Calculated properties

[PBEsol+DMFT] cubic Rb3RhH6 (space group Fm-3m), at 3 GPa: largest screened d-shell local moment in the paramagnetic phase = 0.000 μ_B, highest instantaneous on-site magnetic moment of the d electrons = 1.034 μ_B
[TM] orthorhombic WS3 (tungsten trisulfide) (space group Pbcn), at 1 GPa: hole eff. mass (directional harmonic avg.) = 2.094 m₀